Simulation summary

We ran RPBE-D3//r²SCAN+rVV10 on O3 adsorbed on GaN(0001) with 3/4 ML F (three F per four top Ga atoms) (undissociated, 0.95 molecules/nm²) (remark: not checked against measurements; the gap nearly closes, so it's sensitive to the cell and method; the slab has an unscreened polarization field; a bond of the surface opens) and found that its adsorption energy (negative if bound) is -0.37 eV. We ran PBEsol on HSE06 geometries on the gold interstitial in 4H-SiC [P63mc, No. 186] (4H polytype, charge +2, spin 1/2, about Cs symmetry, nucleus: C with 4 Si at 1.88 to 1.89 Å, 2.86 Å from the atom with the most spin) and found that its ¹³C isotropic hyperfine parameter a_iso is 9.55 MHz, its dipolar ¹³C hyperfine coupling constant T (A∥ = a_iso + 2T) is 3.90 MHz and its spin-up minus spin-down electron count in the atom's Voronoi cell is 0.037 electrons. We ran PBEsol on B diffusion along the Σ17 (530)[001] symmetric tilt grain boundary in bcc W (remark: the same calculation in r2SCAN missed its lab check) and found that its activation enthalpy of diffusion in the [001] direction, including any defect formation enthalpy is 2.77 eV, its activation enthalpy of diffusion in the [3-50] direction, including any defect formation enthalpy is 2.98 eV, its change in diffusion activation energy from bulk to boundary (direction of lowest activation energy) is 1.17 eV and its segregation-corrected activation energy difference, Qgb + E_seg − Q_bulk (easiest direction) is -2.69 eV. When an H atom (neighbours Ga at 1.61 Å (which has 3 O), In at 2.08 Å (5 O); nearest O at 2.65 and 2.67 Å) at an O vacancy with one H 3.3 Å away (charge 0; as H on metal; the missing O was bonded to 2 In, 1 Ga and 1 Zn; the metals nearest to the vacant site are In at 1.9 Å, In at 2.0 Å, In at 2.6 Å, In at 2.8 Å and Ga at 3.4 Å) in amorphous In-Ga-Zn oxide (In:Ga:Zn = 2:3:1) is calculated with HSE06 on r²SCAN geometries (remark: not checked against measurements; a learned potential made the glass; this form is never the stable one in HSE06), the A_iso(¹H) is 8.6 MHz, the principal hyperfine parameter Aii of ¹H (smallest in magnitude) is 7.1 MHz, the ¹H hyperfine interaction along the principal axis of second-strongest coupling is 7.6 MHz and the largest-magnitude principal value of the ¹H hyperfine tensor is 11.0 MHz. We ran detailed balance with unit sticking on RPBE//rev-vdW-DF2 on CH2CHCCH surface species on a Ni2Al3(10-11) slab with aluminum termination (remark: the same calculation in rev-vdW-DF2 missed its lab check on binding energies) and found that its log10 k_des(200 °C) in s⁻¹ is -8.8, its log10 k_des(300 °C) in s⁻¹ is -3.9 and its log10 k_des(400 °C) in s⁻¹ is -0.5. We ran DD-PBE0 on HSE06 geometries on a complex of a molybdenum atom occupying an indium lattice site and an aluminum atom occupying an indium lattice site in cubic In2O3 (charge +2, spin 1/2, on the In site with 6 O at a mean 2.18 Å and the In site with 6 O at a mean 2.19 Å, about C1 symmetry, nucleus: In with 6 O at 2.11 to 2.28 Å, 3.38 Å from the atom with the most spin) and found that its CQ(¹¹⁵In) is 139 MHz and its spin-up minus spin-down electron count in the atom's Voronoi cell is 0.011 electrons. When a complex of a fluorine atom occupying an oxygen lattice site and an aluminum atom occupying a titanium lattice site in rutile (TiO2) (charge +1, spin 1/2, about C1 symmetry, nucleus: O with 2 Ti at 1.87 to 2.03 Å and 1 Al at 1.93 Å, 2.66 Å from the atom with the most spin) is calculated with HSE06, the ¹⁷O isotropic hyperfine coupling constant is -6.31 MHz, the anisotropic part b of the ¹⁷O hyperfine interaction (A∥ = a_iso + 2b) is -5.27 MHz, the CQ(¹⁷O) is -2.04 MHz, the asymmetry parameter η is 0.85, the spin-up minus spin-down electron count in the atom's Voronoi cell is 0.029 electrons and the s-projected spin magnetization within the atom's PAW sphere is 0.001 electrons. When As replacing Ga at a full screw dislocation in GaAs [F-43m, No. 216] (Burgers vector 1/2⟨110⟩, line along ⟨110⟩, core structure: glide set, reconstructed with a double period, one defect per 16.0 Å of line) is calculated with HSE06 on r²SCAN geometries (remark: not checked against measurements), the lowest-formation-energy charge state in the dislocation core, EF at midgap is 0.00 e, the stable q (bulk site, EF − EV = Eg/2) is 1 e, the core-site defect level (+2/+1) above bulk Ev is 0.54 eV, the core-site defect level (+1/0) above bulk Ev is 0.58 eV, the core-site defect level (0/-2) above bulk Ev is 0.91 eV and the ε(+2/+1) − E_VBM in the bulk is 0.50 eV. When a substrate-free ZrO2 film 6 cation layers thick, cut parallel to the (111) plane of the monoclinic P21/c crystal (bare, doped with 2 N for O and 1 O vacancy per 49 Å² cell, dopants in the second cation layer) is calculated with PBEsol on r²SCAN+rVV10 geometries (remark: the same calculation in r2SCAN+rVV10 missed its lab check; includes a lasting rearrangement of the host; includes a move of the O vacancy to the surface), the dopant segregation energy with respect to the film centre (negative if favourable) is -0.362 eV per N. When a platinum atom occupying an indium lattice site in ZB InP (lowest-energy configuration for each charge state) is calculated with HSE06 (remark: the spin is unsure), the formation enthalpy change ΔHf of the defect (q = +1, EF = E_VBM) at -1.5% hydrostatic volumetric strain is -85 meV, the formation enthalpy change ΔHf of the defect (q = +1, EF = E_VBM) at +1.5% hydrostatic volumetric strain is 81 meV, the formation energy shift for q = +1 at EF = EV under -2% in-plane biaxial strain on (001), energetically preferred orientation is -110 meV, the formation energy shift for q = +1 at EF = EV under +2% in-plane biaxial strain on (001), energetically preferred orientation is 95 meV, the formation enthalpy change of the defect in charge state +1 with uniaxial loading along [110] to -1% strain, preferred orientation, Fermi energy at the valence-band edge is -4 meV and the formation enthalpy change of the defect in charge state +1 with uniaxial loading along [110] to +1% strain, preferred orientation, Fermi energy at the valence-band edge is 25 meV. When an N atom (bonded to 2 C and Si) of intact adsorbed SiH(NMe2)3 on HfO2(-111) (monoclinic, fluorinated, F coverage 18.3 nm⁻²) (adsorbate coverage of 0.76 per nm²) is calculated with r²SCAN on r²SCAN+rVV10 geometries (remark: the surface is metastable, as it has a lower form; a bond of the surface opens), the N Bader charge (ground state) is -1.57 e, the Bader charge on core-ionised N, counting the hole's positive charge is -1.33 e and the increase in the adsorbate's Bader electron population with the core hole (an overestimate of the charge transfer) is 0.10. When Si migration by the vacancy mechanism in NbC [Fm-3m] (on C's site, paired with a vacancy of C) is calculated with r2SCAN, the QB(Si, TS) from Bader charge analysis is 0.77 e, the Si magnetic moment at the saddle point is 0 Bohr magnetons, the relaxation volume at the saddle point is 15.1 Å³, the minimum Si-C distance at the transition state is 1.93 Å and the minimum Si-Nb distance at the transition state is 2.29 Å. We ran LAK on r²SCAN geometries on an O atom (bonded to 3 Ga; 2.71 Å from the defect) (the higher in coupling of 2 such) at interstitial H (charge -1; as H on metal; nearest metals Ga at 1.6 Å, Ga at 2.3 Å, Ga at 3.0 Å, Ga at 3.1 Å and Ga at 3.2 Å) in amorphous Ga2O3 (remark: such values missed their lab check; a learned potential made the glass; usually not the lowest form at this charge) and found that its ¹⁷O quadrupole coupling C_Q (eQV_zz/h) is 6.33 MHz. When the reaction Ir(CH2CCH2)* → Ir* + CH2CCH2* on Si-terminated IrSi(011) (axes b < a < c) precovered with 16.5 Si per nm² (supercell area of 1.57 nm²) is calculated with harmonic transition-state theory on optB88-vdW//rev-vdW-DF2 (remark: the same calculation in rev-vdW-DF2 missed its lab check on clean surfaces' barriers; the surface itself rearranges; the barrier may be too low, as DFT didn't follow the whole path), the base-10 logarithm of the forward reaction rate constant in s⁻¹ at 200 °C is 5.3, the base-10 logarithm of the forward reaction rate constant in s⁻¹ at 300 °C is 6.9, the base-10 logarithm of the forward reaction rate constant in s⁻¹ at 400 °C is 8.0 and the log10 of the reverse rate constant in s⁻¹ at 300 °C, per site at unit coverages is -8.3. We ran HSE06 ΔSCF on r²SCAN geometries on an In atom (with a share of the trapped electrons; neighbours O at 2.10, 2.20, 2.25 and 2.63 Å; nearest metal In at 2.83 Å; 4.36 Å from the defect) at interstitial H (charge -1; as a hydroxyl; nearest metals Zn at 2.5 Å, Zn at 2.6 Å, In at 2.8 Å, Ga at 2.9 Å and Zn at 3.1 Å) in InGaZnO4 (amorphous, low density, 5.24 g/cm³) (remark: not checked against measurements; a learned potential made the glass; the structure isn't a minimum in HSE06; metals trap two of the electrons, and in HSE06 such forms are almost never as stable as charge +1; without the cell's charged background, about 0.2 eV higher per unit of positive charge) and found that its In 3d core-level shift (CLS) from the mean In binding energy in the pristine film is -0.03 eV. When a tantalum atom occupying an aluminum lattice site in sapphire (Al2O3) (charge -3, spin 1/2, about C1 symmetry, nucleus: Al with 6 O at 1.86 to 2.07 Å, 3.59 Å from the atom with the most spin) is calculated with HSE06 (remark: this charge is never the stable one; the isotropic part lacks core polarization), the aluminum-27 A-tensor principal value closest to zero is 11.3 MHz, the intermediate-magnitude principal value of the ²⁷Al hyperfine tensor is 11.7 MHz and the ²⁷Al principal hyperfine constant Aii (largest in magnitude) is 14.1 MHz. When tetragonal P4mm PbTiO3 (001) grown on a SrO-terminated SrRuO3(001) bottom electrode and capped with an Au(001) top electrode, in short circuit (17 cation planes with TiO2 terminal layers, cubic perovskite SrRuO3 plus fcc Au taking the film's in-plane lattice constant, abrupt single-domain, negative polarization bound charge at the top interface) is calculated with r²SCAN+rVV10 (remark: not checked against measurements; the top electrode is strained by up to 5.7%; sensitive to the k-mesh; carriers spilled into the film in r2SCAN+rVV10, so barriers and fields reflect a pinned band edge, not the interface), the out-of-plane electric field in the film (negative when opposite to the polarization) is -3.9 MV/cm. When an O atom (bonded to 2 In and 1 Zn; 3.80 Å from the defect) at interstitial H (charge +1; as a hydroxyl; nearest metals In at 2.5 Å, Zn at 2.6 Å, In at 2.6 Å, Zn at 2.7 Å and Zn at 2.8 Å) in amorphous oxide with a metal composition of In:Ga:Zn = 2:1:3 is calculated with LAK on r²SCAN geometries (remark: such values missed their lab check; a learned potential made the glass), the ¹⁷O quadrupole coupling C_Q (eQV_zz/h) is 5.30 MHz. We ran r²SCAN on r²SCAN+rVV10 geometries on a surface F atom (bonded to Al; 0.1 Å below the adsorbate-free surface's top heavy atom; one of 6 alike) beside intact adsorbed SiMe3(NMe2) on AlN(0001) slab with three F adatoms per four first-layer Al atoms (adsorbate coverage of 1.00 per nm²) (remark: the slab has an unscreened polarization field; a bond of the surface opens) and found that its F Bader charge (ground state) is -0.85 e, its Bader charge on core-ionised F, counting the hole's positive charge is -0.01 e and its max–min spread in initial-state F 1s chemical shifts among like atoms is 0.62 eV. We ran r²SCAN on HSE06 geometries on a complex of a boron vacancy and antisite nitrogen on the boron sublattice in h-BN [P63/mmc, No. 194] (at the measured lattice, charge -2, spin 1/2, about C1 symmetry, nucleus: N with 1 N at 1.42 Å and 2 B at 1.46 to 1.52 Å, 1.42 Å from the atom with the most spin) and found that its ¹⁴N NQCC is 5.29 MHz and its spin-up minus spin-down electron count in the atom's Voronoi cell is 0.027 electrons. When an O atom (bonded to 3 Ga; 2.93 Å from the defect) at an O vacancy holding one H (charge +1; as H on metal; the missing O was bonded to 2 Ga and 1 Zn; nearest metals Zn at 1.9 Å, Ga at 2.0 Å, Ga at 2.4 Å, Zn at 3.2 Å and Ga at 3.3 Å) in a-GaZnO (Ga:Zn = 1:2) is calculated with r2SCAN (remark: such values missed their lab check; a learned potential made the glass), the ¹⁷O quadrupole coupling C_Q (eQV_zz/h) is 4.88 MHz and the electric field gradient asymmetry parameter is 0.35. When SiH4 adsorbed on Ni/Si-terminated NiSi(111) precovered with 8.6 CO per nm² (1.16 nm² cell) is calculated with rev-vdW-DF2 (remark: the surface itself rearranges), the net Bader charge of the adsorbate is 0.02 e, the work function change upon adsorption, ΔΦ is -0.07 eV and the harmonic ν_max of the adsorbate is 2205 cm⁻¹. When Pt(CH3)(OH)(CO)2 + H2O → Pt(OH)2(CO)2 + CH4 (gas-phase protonolysis) is calculated with CCSD(T)//ωB97X-D3(BJ) (remark: the same calculation in ωB97M-V missed its lab check on activation energies; its basis overbinds saddles with such heavy atoms, so the barrier is probably too low), the enthalpy of activation at 298 K (singlet pathway, from separated reactants) is 212.5 kJ/mol. We ran r²SCAN on HSE06 geometries on a complex of the copper interstitial and a germanium atom occupying a silicon lattice site in quartz (SiO2) [P3221, No. 154] (charge 0, spin 1/2, about C1 symmetry, nucleus: O with 1 Si at 1.60 Å and 1 Ge at 1.76 Å, 3.75 Å from the atom with the most spin) (remark: this charge is never the stable one) and found that its CQ(¹⁷O) is -6.08 MHz and its spin-up minus spin-down electron count in the atom's Voronoi cell is 0.020 electrons.